DFT results

Formula; System; Method; Remark; Result
an O vacancy near the interface of SiO2 on Si(110); 5.0 Å into the amorphous SiO2 from interface 1, total charge 0, reaction: Si-Si + H2 → Si-H + H-Si; HSE06; "one path at one site in one model; not checked against measurements"; "E_IS relative to neutral site + H₂(g) 0.16 eV; TS energy referenced to the separated reactants, neutral site and gas-phase H₂ 2.21 eV; ΔE_FS vs. neutral site + H₂(g) -0.42 eV"
vacant O site near the junction of HfO₂ with the (001) surface of Si; 1.1 Å into the amorphous HfO2 from interface 1, the upper (001) face of Si against HfO2, total charge 0, reaction: the O vacancy + H2 → 2 H on its cations; RPBE; "one path at one site in one model; the bonds that change differ from those named; the reactants have a lower arrangement; not checked against measurements"; E_IS relative to neutral site + H₂(g) 0.76 eV
normal Si-O bond in the near-interface region of the HfSiO₄/Si(001) stack; 0.1 Å into the Si from interface 1, the upper (001) face of Si against HfSiO4, total charge 0, reaction: Si-O + H2 → Si-H + H-O; r2SCAN; "one path at one site in one model; not checked against measurements"; "E_IS relative to neutral site + H₂(g) 0.21 eV; TS energy referenced to the separated reactants, neutral site and gas-phase H₂ 2.35 eV; ΔE_FS vs. neutral site + H₂(g) 1.33 eV"
regular Hf-O bond near the interface of HfO₂ on Ge(001); 1.8 Å into the amorphous HfO2 from interface 1, the upper (001) face of Ge against HfO2, total charge 0, reaction: Hf-O + H2 → Hf-H + H-O; r2SCAN+rVV10; "one path at one site in one model; an end point may not be fully relaxed; not checked against measurements"; "E_IS relative to neutral site + H₂(g) 0.15 eV; ΔE_FS vs. neutral site + H₂(g) 1.17 eV"